We ran PET-OMat-S (machine-learned potential) on In4NSb3 (space group Pmm2) and found that its lowest zone-center optical phonon frequency (negative if imaginary) is 32.75 cm⁻¹. We ran DFT-PBEsol on Co3Si (space group P63/mmc) and found that its lowest zone-center optical phonon frequency (negative if imaginary) is 52.63 cm⁻¹. We ran AM05 on Ag2LiSi (space group Fm-3m) and found that its lowest zone-center optical phonon frequency (negative if imaginary) is 106.6 cm⁻¹. When Ti (space group P6/mmm) (+1.5% uniaxial strain along [0001], other dimensions held) is calculated with DFT-HSE06, the lowest zone-center optical phonon frequency (negative if imaginary) is 124.0 cm⁻¹.